Computed values

We ran DFT-r2SCAN on Au3 Cu1 Ni2 Sn6 in P-31m (under biaxial strain of +0.5% in the (0001) plane) and found that its volume is 20 Å³/atom.

We ran DFT-r2SCAN on Al3 Ga1 P2 Sb2 in Amm2 and found that its formation energy is -0.4 eV/atom.

When C24H12Br6 in P-1 is calculated with vdW-DF-C09 (remark: doubtful: it includes the strain energy of another functional's geometry), the formation energy is 0.2 eV/atom.

When Al1 Cu3 In2 Rh6 in C2/m is calculated with DFT-r2SCAN, the bulk modulus is 193 GPa.

We ran DFT-r2SCAN on C1 N4 Si1 Sr2 in C2/m and found that its volume is 18 Å³/atom.

When Cu1 Ga3 in P42/mnm is calculated with DFT-r2SCAN, the formation energy is 0.1 eV/atom.

When LiLa2FeO6 in R-3 is calculated with DFT-PBEsol (remark: not the ground state), the magnetic moment is 0.3 μB/atom.

When Pb1 Si2 Ti5 in I4/mcm is calculated with AM05, the calculated band gap is 0.0 eV.